Calculated properties

NaCl-type Al₀.₇₅Sc₀.₂₅N with 4.17% Mg and 4.17% Si substitution on the cation sublattice (zero pressure, one Al₃₂Sc₁₂Si₂Mg₂N₄₈ SQS) was studied in DFT (LDA) (remark: not checked against measurements), where its lattice parameter a equals 4.139 angstrom. Within DFT (r2SCAN), Na/Ga co-substituted ZnO in the layered hexagonal phase, kept flat, with cation-site fractions of 16.7% and 16.7%, respectively (zero pressure, one Zn₃₂Na₈Ga₈O₄₈ SQS) (remark: not checked against measurements) is found to have a lattice parameter a of 3.482 angstrom and a lattice constant c of 4.401 angstrom.